Computed values

r²SCAN+U gives VClF [Pmma] a largest atom-resolved magnetic moment of 2.12 μ_B and a lowest energy among non-FM spin configurations, referenced to FM of -123.9 meV per magnetic atom.